When As substituting for Se (site 2 of 2) in Zn8S5Se3 (Pmm2) (1 in 6) is calculated with HSE, the calculated widest gap in the density of states around EF is 1.913 eV and the calculated energy gap between occupied and unoccupied states is 0.000 eV.
We ran DD-RSH-CAM on S₇SeSn₃Zr (P1) and found that its calculated widest gap in the density of states around EF is 1.044 eV and its calculated energy gap between occupied and unoccupied states is 1.044 eV.
When silver orthosilicate (P4₂/n) is calculated with HSE, the calculated widest gap in the density of states around EF is 1.983 eV and the calculated energy gap between occupied and unoccupied states is 1.983 eV.
We ran GGA-PBEsol on a F dopant on an O site (site 4 of 8) in AlLaO₈Ta₂ (Cm) (12.5% F doping) and found that its calculated widest gap in the density of states around EF is 3.341 eV and its calculated energy gap between occupied and unoccupied states is 0.000 eV.
We ran HSE on a Cu dopant on a Nb site in pyrochlore calcium pyroniobate (1 out of 8) (remark: doubtful) and found that its calculated widest gap in the density of states around EF is 1.820 eV, its net magnetic moment of the simulation cell (spin only) is 0.000 μ_B and its highest spin moment of any atom is 1.160 μ_B. In the lab, undoped Ca2Nb2O7 (phase not stated) shows a band gap of 4.3 eV (powder).
We ran HSE on the neutral Zn self-interstitial in CdMgO₃Zn (P6₃mc) (48 atoms per supercell) and found that its calculated widest gap in the density of states around EF is 0.576 eV and its calculated energy gap between occupied and unoccupied states is 0.000 eV.
When a Sb dopant on a Te site (site 3 of 3) in Cd₄Se₂Te₃Zn (C2) (1 out of 9) is calculated with HSE (remark: doubtful: the cells may be in different spin or electronic states, so their differences needn't come from the stated change), the calculated widest gap in the density of states around EF is 0.576 eV.
We ran DSH on a Li dopant on a Na site in sodium hexafluorobismuthate (R3̄) (1 out of 4) (remark: doubtful) and found that its calculated widest gap in the density of states around EF is 9.221 eV.
When In substituting for B in Ga2BP3 (Cm) (1 in 6) is calculated with GW (G0W0 from r2SCAN), the calculated widest gap in the density of states around EF is 1.701 eV and the calculated energy gap between occupied and unoccupied states is 1.701 eV.
We ran HLE16 on Y2Sc5InN8 (P4/mmm) and found that its calculated widest gap in the density of states around EF is 0.687 eV and its calculated energy gap between occupied and unoccupied states is 0.687 eV.
We ran r2SCAN+rVV10 on Co substituting for Ca in cubic CaSiO3 perovskite (Pm-3m) (25% Co) (remark: doubtful: the cell's symmetry or starting geometry may have kept it from a lower structure) and found that its calculated widest gap in the density of states around EF is 2.494 eV and its calculated energy gap between occupied and unoccupied states is 1.787 eV.
We ran DD-r2SCANH on the neutral N self-interstitial in Al₃In₂N₈Sc₃ (P2/m) (32 atoms per supercell) (remark: doubtful) and found that its calculated widest gap in the density of states around EF is 1.236 eV.
When Au substituting for Ag (site 1 of 2) in Ag3PSe4 (Pmn21) (8.33% Au) is calculated with BLYP, the calculated widest gap in the density of states around EF is 0.393 eV and the calculated energy gap between occupied and unoccupied states is 0.393 eV.
We ran HSE on Ga₂NP (P4̄m2) and found that its calculated widest gap in the density of states around EF is 1.476 eV and its calculated energy gap between occupied and unoccupied states is 1.476 eV.
We ran HISS on Ca₂MoO₅ (C2) and found that its calculated widest gap in the density of states around EF is 5.326 eV and its calculated energy gap between occupied and unoccupied states is 5.326 eV.
We ran HSE on Ru substituting for Ta in Ba4Ta2O9 (P63/m) (1 in 4) (remark: doubtful) and found that its calculated widest gap in the density of states around EF is 2.879 eV.
We ran sX-LDA on wurtz-stannite Cu₂HgS₄Si and found that its calculated widest gap in the density of states around EF is 1.730 eV and its calculated energy gap between occupied and unoccupied states is 1.730 eV.
We ran HISS+SOC on a Rb dopant on a Cs site in CaCsN₃O₆ (R3) (1 out of 4) and found that its calculated widest gap in the density of states around EF is 5.751 eV and its calculated energy gap between occupied and unoccupied states is 5.751 eV.
We ran r2SCANh on a Ti dopant on a Zn site in zinc-blende ZnTe (1 out of 16) and found that its calculated widest gap in the density of states around EF is 1.820 eV, its calculated energy gap between occupied and unoccupied states is 1.820 eV, its net magnetic moment of the simulation cell (spin only) is 2 μ_B and its highest spin moment of any atom is 1.669 μ_B. As measured, undoped ZnTe (sphalerite, F-43m) has a band gap of 2.2 eV.
When In2Al8As5Sb5 (P1) is calculated with r2SCAN+rVV10, the calculated widest gap in the density of states around EF is 0.746 eV and the calculated energy gap between occupied and unoccupied states is 0.746 eV.
We ran r²SCAN on a 2D sheet of BiCO₃ and found that its calculated widest gap in the density of states around EF is 2.836 eV and its calculated energy gap between occupied and unoccupied states is 2.836 eV.
We ran B3PW91 on neutral interstitial O in Ga₃N₂P (R3) (24 atoms per supercell) and found that its calculated widest gap in the density of states around EF is 1.831 eV and its calculated energy gap between occupied and unoccupied states is 1.831 eV.
We ran GGA-PBEsol on Ba₂O₇Ta₂ (Cmcm) and found that its calculated widest gap in the density of states around EF is 2.929 eV and its calculated energy gap between occupied and unoccupied states is 2.929 eV.
We ran HSE on a neutral vacancy on the O sublattice (site 2 of 2) in CdO₃Sr₂ (Immm) (30 atoms per supercell) and found that its calculated widest gap in the density of states around EF is 2.056 eV and its calculated energy gap between occupied and unoccupied states is 2.056 eV.